r2SCAN+rVV10 predicts that RuO4 on the clean rutile SnO2(110) surface (coverage 0.78 per nm², intact) has a minimum O-Sn distance between adsorbate O and surface Sn of 2.29 Å and a largest Δr(Ru–O) upon adsorption of 0.044 Å.